According to HSE06 hybrid DFT, Mg_Zn in cubic zinc monoselenide has a Mg–Se nearest-neighbour bond length for charge 0 of 2.51 angstrom and a Δr(Mg) from the lattice site, q = 0 of 0.01 angstrom.
According to HSE06 hybrid DFT, Mg_As in α-diarsenic triselenide (4e site, 3-fold Se coordination, ⟨d⟩ = 2.42 Å) has a Mg–Se nearest-neighbour bond length for charge +3 of 2.60 angstrom, a Δr(Mg) from the lattice site, q = +3 of 2.32 angstrom, a Mg–Se nearest-neighbour bond length for charge +1 of 2.56 angstrom, a Δr(Mg) from the lattice site, q = +1 of 1.43 angstrom, a Mg–Se nearest-neighbour bond length for charge -1 of 2.54 angstrom and a Δr(Mg) from the lattice site, q = -1 of 0.31 angstrom.